Simulation summary

CaSn2Br6 [#12], two-dimensional structure, thickness 1 layer / DFT (LDA) / hole mass (harmonic mean over directions): 2.035 m_e
scandium oxybromide, V_O^× defect in a sheet, 24-atom simulation cell / HSE12 / electron affinity: 3.35 eV